{"formula": "Pca2₁ ZrO₂ with Lu on 6.25% and Nb on 6.25% of the cation sites", "case": "stress-free cell, one SQS of composition Zr₂₈Lu₂Nb₂O₆₄, uniform +P to -P reversal, polar ↔ spacer layers", "xc": "r2SCAN+rVV10", "remark": "this method missed its lab check; another path to the same state is lower; real films switch at far lower fields", "intrinsic coercive field from max. dE/dP along the path, forward switching [MV/cm]": 14.5, "intrinsic Ec from the steepest slope of the path (backward) [MV/cm]": 14.6}